Simulation summary

r2SCAN meta-GGA run on YbBeF4 (P2_1/c) finished: volume = 11.7 Å3/atom
r2SCAN meta-GGA run on Sc2Ni3Ge4 (Cmce) finished: ΔHf = -0.60 eV per atom